Calculated properties

Task: estimate the DFT-HSE06 result for antiperovskite Ca₃SnO (at a pressure of 2 GPa).
Answer: theoretical band gap 0.40 eV

Task: estimate the WC result for Ag5Ge in R32.
Answer: theoretical band gap 0.00 eV

Task: estimate the mTASK result for TaCoIr in Pmm2.
Answer: theoretical band gap 0.00 eV

Task: estimate the HSE03 result for ordered HfTe₀.₅Se₀.₅ in P6̄m2, hexagonal.
Answer: theoretical band gap 0.00 eV

Task: estimate the DFT (LDA) result for CaPbP₂O₈ in C2/c, monoclinic (at the lattice parameters of CaGeP₂O₈).
Answer: theoretical band gap 2.23 eV

Q: What does DFT-r2SCAN give for Hg₂Ge₂As₃P in C2, monoclinic?
A: The theoretical band gap is 0.00 eV.

Q: What does rSCAN give for Zr₂S₃ in C2/m, monoclinic (under uniaxial strain of -1.5% in the [100] direction)?
A: The theoretical band gap is 0.00 eV.

Task: estimate the DFT (LDA) result for YGe2 in I41/amd (+2% biaxial strain in the (001) plane, other dimensions held).
Answer: theoretical band gap 0.00 eV
When unstrained YGe2 (Cc (tetragonal), I41/amd) is measured, the band gap is 0 eV (a metal, no gap).